Simulation summary

When the point defect Ge$_{\mathrm{Ga}}$ (12-fold site) in tetragonal HfIrGa$_5$ in P4/mmm (5% Ge doping) is calculated with SCAN+rVV10, the density of states within about 0.4 eV of the Fermi level is 0.342 states/eV per atom.

When tetragonal CsNaSb in I4/mmm is calculated with SOGGA, the computed gap between filled and empty levels is 0.000 eV.